When the band of the rock of GeH3 bonded to Si (mixed with the motion of the slab's own bonds; 2 modes per cell) at the reacting site after the step GeH4(g) → GeH3* + H* (at two bonded surface atoms (bare Si and bare Si)) on otherwise H-terminated Si(110) (cell covering 1.3 square nanometres) is calculated with GGA-PBEsol (remark: not checked against measurements; the product may have lower forms), the infrared intensity (per cell, field normal to the surface) is 1.2 km/mol. When the band of the Si-O stretch of OH bonded to Si (mixed with the motion of the slab's own bonds; the higher in wavenumber of 2 such; 5 modes per cell) on α-quartz SiO2(10-10) with 7.6 vicinal silanols per nm² (cell covering 1.3 square nanometres) is calculated with r²SCAN+rVV10 (remark: not checked against measurements), the infrared intensity (per cell, field normal to the surface) is 420 km/mol.